First-principles data

Formula	Symmetry	Theory	Result
Ba6 F26 Ni7	No. 71	r2SCAN+U	mean Bader basin volume (Ba) 22.9 Å³; mean Bader basin volume (Ni) 8.7 Å³; mean Bader basin volume (F) 13.1 Å³
In5 Rh2 Sc4	No. 10	r2SCAN meta-GGA	mean Bader basin volume (Sc) 11.9 Å³; mean Bader basin volume (Rh) 23.3 Å³; mean Bader basin volume (In) 27.6 Å³
TiW	P21/m	r2SCAN meta-GGA	mean Bader basin volume (Ti) 11.1 Å³; mean Bader basin volume (W) 21.1 Å³
CsCl-type lead monotelluride	-	r2SCAN+rVV10	mean Bader basin volume (Pb) 26.5 Å³; mean Bader basin volume (Te) 35.6 Å³
Ag1 Cl6 Pd1 Rb1	No. 149	r2SCAN+rVV10	mean Bader basin volume (Rb) 28.6 Å³; mean Bader basin volume (Ag) 19.6 Å³; mean Bader basin volume (Pd) 12.7 Å³; mean Bader basin volume (Cl) 31.1 Å³
Cr3 S2 Te2	No. 12	r2SCAN meta-GGA	mean Bader basin volume (Cr) 11.4 Å³; mean Bader basin volume (Te) 33.6 Å³; mean Bader basin volume (S) 24.6 Å³
C7H7IO3	No. 14	r2SCAN+rVV10	mean Bader basin volume (C) 7.2 Å³; mean Bader basin volume (H) 6.2 Å³; mean Bader basin volume (O) 15.6 Å³; mean Bader basin volume (I) 43.3 Å³
C6 Fe1 K1 Li3 O12	No. 15	r2SCAN+U	mean Bader basin volume (K) 20.9 Å³; mean Bader basin volume (Li) 3.0 Å³; mean Bader basin volume (Fe) 9.9 Å³; mean Bader basin volume (C) 5.4 Å³; mean Bader basin volume (O) 16.9 Å³
clinopyroxene SrMnGe2O6	-	r2SCAN+U	mean Bader basin volume (Sr) 16.4 Å³; mean Bader basin volume (Mn) 9.8 Å³; mean Bader basin volume (Ge) 8.0 Å³; mean Bader basin volume (O) 14.8 Å³
potassium hexahydridoplatinate(IV)	No. 225	r2SCAN meta-GGA	mean Bader basin volume (K) 21.7 Å³; mean Bader basin volume (Pt) 20.9 Å³; mean Bader basin volume (H) 11.0 Å³
CdGa2Te2Se2	C2	r2SCAN+rVV10	mean Bader basin volume (Cd) 22.9 Å³; mean Bader basin volume (Ga) 16.4 Å³; mean Bader basin volume (Te) 39.6 Å³; mean Bader basin volume (Se) 33.3 Å³
O1 Sb2 Sr3	No. 55	r2SCAN+rVV10	mean Bader basin volume (Sr) 20.2 Å³; mean Bader basin volume (Sb) 46.6 Å³; mean Bader basin volume (O) 19.6 Å³
As1 Na3 Ni3 O8	No. 2	r2SCAN+U	mean Bader basin volume (Na) 7.9 Å³; mean Bader basin volume (Ni) 8.3 Å³; mean Bader basin volume (As) 6.0 Å³; mean Bader basin volume (O) 13.1 Å³
As2 Rb3 Sc1	No. 72	r2SCAN+rVV10	mean Bader basin volume (Rb) 32.5 Å³; mean Bader basin volume (Sc) 13.0 Å³; mean Bader basin volume (As) 52.0 Å³
FrTl2In	P21/m	r2SCAN meta-GGA	mean Bader basin volume (Fr) 47.3 Å³; mean Bader basin volume (Tl) 37.1 Å³; mean Bader basin volume (In) 32.7 Å³
Ca1 Cd4 Mg1	No. 12	r2SCAN meta-GGA	mean Bader basin volume (Ca) 15.2 Å³; mean Bader basin volume (Mg) 8.9 Å³; mean Bader basin volume (Cd) 29.6 Å³